Calculated properties

At the DFT (r2SCAN) level, SnSiO4 in R-3m (at 8 GPa) (remark: doubtful) shows a hole effective mass (harmonic mean over directions) of 3.822 m₀. At the DFT (r2SCAN) level, SnCs2Br3I3 in No. 42 shows a calculated min. direct gap of 0.854 eV. Experimentally, SnCs2Br3I3 (cubic, Fm-3m) has a band gap of 1.43 eV.